r²SCAN predicts that LiYTi₂O₆ (space group R3, #146) (remark: doubtful) has a mean electron effective mass of 2.62 m_e. GGA-PBEsol gives Nb₄W₂Mo₃ (space group P-3m1, #164) (+0.5% isotropic strain within the (0001) plane) a theoretical band gap of 0.00 eV. r²SCAN gives Nb₂W₃ (space group R-3m, #166) a volume of 16.6 Å³/atom. r²SCAN predicts that Hg₄SSeTe₂ (space group Ama2, #40) has a density of 7.683 g/cm³, a mean distance to the nearest neighbour of 2.660 Å, a lattice constant a of 8.947 Å, a lattice constant b of 8.946 Å and a lattice constant c of 12.62 Å. evGW0@r2SCAN gives BaCaSn₂O₆ (space group P4/mmm, #123) a theoretical band gap of 3.42 eV. PET-MAD-S 1.6 (machine-learned potential) gives Pb₂CdSnTe₄ (space group Imm2, #44) a formation energy of -0.43 eV/atom. PET-OMAD-S (machine-learned potential) predicts that TiMo2Si3Ge3 (space group C2) (-1.2% uniaxial strain along [010]) has a volume of 14.1 Å³/atom. BEEF-vdW gives SrPd₄O₈ (space group R-3m, #166) (+1.5% isotropic strain within the (0001) plane) an energy relative to the unstrained cell of 4.057 meV/atom and a mean in-plane stress, positive in tension of 2.720 GPa.